First-principles data

According to r2SCAN+rVV10 on r2SCAN geometries, the recoil ejection of Mo from the surface of single-layer MoS2 in which S has been replaced by O at a density of 8.6 per square nanometre (Mo given momentum along the outward surface normal, 3 Mo-S and 3 Mo-O bonds to the rest of the surface, Δz = 1.63 Å below the highest atom, 1.40 nm² cell, 0 K) (remark: not checked against measurements) has a frozen-atom removal energy (to take neutral Mo far away with every atom frozen) of 13.77 eV.

According to PBEsol on r2SCAN geometries, the recoil ejection of O from the surface of Ru(0001), with a quarter layer of O in hcp hollows (2×2) (topmost O, bonded to 3 Ru atoms of the slab, initial velocity along the outward normal, 1.01 nm² supercell, T = 0 K) (remark: the same calculation in r2SCAN missed its lab check on differences between elements' cohesive energies) has a frozen-atom removal energy (to take neutral O far away with every atom frozen) of 6.68 eV.

According to HSE06 on r2SCAN geometries, the recoil ejection of H2O from the surface of rearranged form of bare monoclinic HfO2(001), then modified (added HCl: 11.4 per nm²) (whole H2O group kicked along the outward surface normal, 1 O–Hf bond to the surface, group's O atom 2.31 Å below the topmost atom, 1.06 nm² cell, 0 K) (remark: not checked against measurements) has a frozen-atom removal energy (to take neutral H2O far away with every atom frozen) of 1.66 eV.

According to RPBE on r2SCAN geometries, the recoil ejection of S from the surface of clean Cu(111) surface after addition of 1.5 S/nm² (topmost S, bonded to 3 Cu atoms of the slab, initial velocity along the outward normal, 0.66 nm² supercell, T = 0 K) (remark: the same calculation in r2SCAN missed its lab check on differences between elements' cohesive energies) has a frozen-atom removal energy (to take neutral S far away with every atom frozen) of 3.94 eV.

At the PBEsol on r2SCAN geometries level, the recoil ejection of Mo from the surface of clean Mo(110) surface after addition of 7.2 H/nm² (outward normal kick, Mo site with 10 Mo-Mo and 2 Mo-H bonds to the surface, 1.11 Å down from the uppermost atom, 0.84 nm² surface cell at 0 K) (remark: the same calculation in r2SCAN missed its lab check on differences between elements' cohesive energies) shows a frozen-atom removal energy (to take neutral Mo far away with every atom frozen) of 9.27 eV.

At the PBEsol on r2SCAN geometries level, the recoil ejection of TiF from the surface of clean TiN(100) after replacing N with 3 F at 1.4 nm⁻² (kick away from the surface along its normal, on TiF as a whole, 4 Ti-N and 1 Ti-F anchoring bonds, Ti 1.79 Å below the topmost atom, 0.71 nm² cell, 0 K) (remark: not checked against measurements) shows a frozen-atom removal energy (to take neutral TiF far away with every atom frozen) of 8.17 eV.

According to r2SCAN, the recoil ejection of H from the surface of p(2×2)-reconstructed Ge(100) slab (initially adsorbate-free, tilted dimers) with HCl added at an areal density of 1.6 nm⁻² (momentum imparted along the outward normal to H lying 0.51 Å below the uppermost atom and held to the surface by 1 H-Ge bond, 1.28 nm² surface cell at 0 K) (remark: this method missed its lab check on differences between elements' cohesive energies) has a frozen-atom removal energy (to take neutral H far away with every atom frozen) of 3.15 eV.

According to RPBE on r2SCAN geometries, the recoil ejection of AlF from the surface of α-Al2O3(0001), initially bare, with O replaced by 2 F at 10.2 per nm² (kick away from the surface along its normal, on AlF as a whole incl. bridging ligands, 1 Al-O, 3 Al-F and 1 F-Al anchoring bonds, Al 2.74 Å below the topmost atom, 1.37 nm² cell, 0 K) (remark: not checked against measurements) has a frozen-atom removal energy (to take neutral AlF far away with every atom frozen) of 11.74 eV.